Calculated properties

Calculations on TaF4(ads) → TaF3(ads) + F(ads) on ε-TaN(10-11) (N termination) with rev-vdW-DF2 yield a breaking Ta-F bond distance at the TS of 2.55 Å, an imaginary frequency of the transition state (magnitude, rigid slab) of 134 1/cm, a net charge on the adsorbate at the saddle point (Bader partitioning) of -0.55 e and an E_ZPE(TS) − E_ZPE(IS) of -0.03 eV.